gaseous CoBr(CO)3, name: bromotricarbonylcobalt
functional: ωB97M-V//ωB97X-D3(BJ)
Co-centred 3d character of the orbital holding the additional electron in the structurally relaxed anion: 66 %
C-centred 2p character of the orbital holding the additional electron in the structurally relaxed anion: 12 %
Br-centred 4p character of the orbital holding the additional electron in the structurally relaxed anion: 7 %
O-centred 2p character of the orbital holding the additional electron in the structurally relaxed anion: 6 %
C-centred 2s character of the orbital holding the additional electron in the structurally relaxed anion: 4 %
root-mean-square radius of the excess electron's orbital at the optimized anion geometry: 1.5 Å

gaseous HfBr⁺, singlet, cation of: hafnium monobromide
functional: ωB97M-V//ωB97X-D3(BJ)
remark: spin-contaminated
ΔE_elec(triplet − singlet): 0.35 eV

amorphous indium gallium zinc oxide with an atomic ratio of In:Ga:Zn = 3:1:1, O atom (bonded to 3 Ga; 2.86 Å from the defect) at an O vacancy holding one H (charge -1; as H on metal; the missing O was bonded to 2 In and 2 Zn; nearest metals Zn at 2.0 Å, In at 2.3 Å, In at 2.4 Å, Ga at 2.5 Å and Zn at 2.6 Å)
functional: LAK on r2SCAN geometries
remark: such values missed their lab check; a learned potential made the glass; it may ionize in a larger cell; metals trap two of the electrons, and in HSE06 such forms are almost never as stable as charge +1
C_Q(¹⁷O): 5.22 MHz

the gas-phase dissociation WCl6 → WCl5 + Cl
functional: B2GP-PLYP-D3(BJ)//ωB97X-D3(BJ)
remark: not checked against measurements
bond dissociation energy at 0 K: 2.31 eV